GaN, B_Ga-N_i, charge 0, Cs symmetry, local vibrational mode: the 9th highest of 10, in a phonon gap by r²SCAN (remark: its lab check passed, but had no case like this) -> harmonic ¹⁴N → ¹⁵N isotope shift for the defect N atom -1.5 1/cm, isotopic shift Δν in the harmonic approximation (¹⁰B relative to ¹¹B at the B atom of the defect) 2.3 1/cm, harmonic wavenumber shift Δν for ¹⁵N-for-¹⁴N substitution at one nitrogen atom 1.66 Å from the defect's boron -5.2 1/cm